monoclinic C6H20N3O8P (space group P21, monoclinic) by r2SCAN+rVV10 -> hole effective mass along the b axis 33 m₀, effective hole mass along a direction 9° from the a axis 47 m₀
orthorhombic ScBC (space group Immm, orthorhombic) by r2SCAN meta-GGA -> magnitude of the B quadrupole coupling constant 0.408 MHz, highest nuclear quadrupole resonance frequency of boron 0.207 MHz, electric field gradient (EFG) V_zz at carbon nuclei 1.30 ×10²¹ V/m², η_Q(C) 0.01
tetragonal HfAuIn (space group I4/mmm, tetragonal) by r2SCAN meta-GGA -> reflectance at 450 nm 61 %, reflectance at 550 nm 61 %, reflectance at 633 nm 57 %, reflectance at 650 nm 56 %
trigonal Cs3Pb2Cl9 (space group P-3m1, trigonal) by r2SCAN+rVV10 -> formation energy from the elements -1.71 eV/atom
triclinic K2UCl4F2 (space group P-1, triclinic) by r2SCAN+U -> electric field gradient (EFG) V_zz at potassium nuclei -0.94 ×10²¹ V/m², η_Q(K) 0.79, magnitude of the K quadrupole coupling constant 1.37 MHz, highest nuclear quadrupole resonance frequency of potassium 0.753 MHz, electric field gradient (EFG) V_zz at fluorine nuclei 2.56 ×10²¹ V/m², η_Q(F) 0.33
tetragonal ScPd5Zn4 (space group P4/mmm, tetragonal) by r2SCAN meta-GGA -> Im ε_inter at ħω = 0.5 eV 81, Im ε_inter at ħω = 0.75 eV 41, Im ε_inter at ħω = 1 eV 24, Im ε_inter at ħω = 1.25 eV 17, Im ε_inter at ħω = 1.5 eV 14, Im ε_inter at ħω = 2 eV 9.8
monoclinic Ba6PSe2I3 (space group C2/m, monoclinic) by r2SCAN+rVV10 -> Fermi-level density of states g(E_F) in the presence of SOC 0.40 per eV per atom
2H-BaNiO3 (space group P63/mmc, hexagonal) by HSE06 hybrid DFT -> theoretical VBM–CBM gap 3.24 eV
triclinic BiFe2Si2O9 (space group P1, triclinic) by r2SCAN+U+rVV10 -> average QTAIM charge of Bi 1.96 e, average QTAIM charge of Fe 1.98 e, average QTAIM charge of Si 3.34 e, average QTAIM charge of O -1.40 e
CsPbSbBr6 (space group P312) by r2SCAN shifted to the HSE06 gap + SOC -> RI at 589 nm (polarization ⊥ c) 2.18, index of refraction along c at a wavelength of 589 nm 2.15
FrCu3O2 (space group P-3m1) by HSE06 hybrid DFT -> theoretical direct band gap 2.75 eV, theoretical electronic band gap E_g with SOC included 2.66 eV, theoretical smallest same-k valence-to-conduction gap with SOC 2.71 eV
Hf2AsN (space group P63/mmc) by r2SCAN meta-GGA -> electron occupation of the 5d subshell per hafnium atom 2.7, DOS-weighted average of E − E_F over occupied Hf 5d states -3.60 eV, electron occupation of the 4s subshell per arsenic atom 1.5, DOS-weighted average of E − E_F over occupied As 4s states -11.86 eV, electron occupation of the 4p subshell per arsenic atom 3.7, DOS-weighted average of E − E_F over occupied As 4p states -3.69 eV
monoclinic Y4SbAs2Se (space group P2/m, monoclinic) by r2SCAN+rVV10 -> L* (CIELAB colour) 63, a* -1, b* coordinate in CIELAB colour space -3, chroma C* 3
orthorhombic La2AgC (space group Cmcm, orthorhombic) by r2SCAN meta-GGA -> reflectance at 450 nm 44 %, reflectance at 550 nm 53 %, reflectance at 633 nm 51 %, reflectance at 650 nm 51 %
CaAlSiN3 (space group P21) by HSE06 hybrid DFT -> theoretical VBM–CBM gap 4.74 eV; vs experiment: CaAlSiN3 (orthorhombic, Cmc21): band gap 4.91 eV
orthorhombic Ca2MoO4 (space group Pbca, orthorhombic) by HSE06 hybrid DFT -> largest magnitude of the magnetisation integrated over one Mo-centred atomic sphere 1.02 Bohr magnetons